According to PBEsol, the (110) surface of LiH (Fm-3m) (7.0 Å film) (remark: doubtful) has a separation of the film's two opposite outermost atomic planes of 5.558 angstrom and a shortest interatomic distance of 1.885 angstrom.